First-principles data

HSE06 on r²SCAN geometries run on low-density amorphous InGaZnO₄ (4.75 g/cm³), O atom (bonded to 1 In, 1 Ga and 1 Zn; 2.80 Å from the defect) at interstitial H (charge -1; as H on metal; nearest metals Ga at 1.6 Å, In at 2.9 Å, Zn at 2.9 Å, In at 3.1 Å and Zn at 3.1 Å) (remark: such values missed their lab check; a learned potential made the glass; the structure isn't a minimum in HSE06; usually not the lowest form at this charge; includes a lasting rearrangement of the glass) finished: oxygen-17 quadrupolar coupling C_Q = 5.45 MHz